DFT results

1. YAgIn (space group P-6m2): r²SCAN modulus of the indium nuclear quadrupole coupling e²Qq/h 289 MHz, highest In NQR frequency 48.1 MHz
2. Hg2AuInS4 (space group I-42m, #121): r2SCAN+rVV10 modulus of the sulfur nuclear quadrupole coupling e²Qq/h 4.33 MHz, highest S NQR frequency 2.40 MHz
3. Ba2SrGe6 (space group Immm, #71): r²SCAN modulus of the strontium nuclear quadrupole coupling e²Qq/h 6.54 MHz, highest Sr NQR frequency 1.09 MHz
4. KVOBr4 (space group C2): r2SCAN+rVV10 modulus of the vanadium nuclear quadrupole coupling e²Qq/h 4.59 MHz, highest V NQR frequency 0.967 MHz, Vzz at the O nucleus -1.42 ×10²¹ V/m², oxygen electric field gradient (EFG) asymmetry parameter 0.37, modulus of the oxygen nuclear quadrupole coupling e²Qq/h 0.882 MHz, highest O NQR frequency 0.258 MHz